HSE06 predicts that Fr<sub>2</sub>Rb<sub>2</sub>CuAg<sub>3</sub>Te<sub>4</sub> (Cm) has an average nearest-neighbor distance around Ag (CN = 3) of 2.781 angstrom and an average nearest-neighbor distance around Cu (CN = 3) of 2.682 angstrom.
r2SCAN predicts that La<sub>4</sub>Pt<sub>2</sub>Cu<sub>3</sub>Ag<sub>3</sub> (Fmm2) has an average nearest-neighbor distance around Ag (CN = 3) of 2.654 angstrom.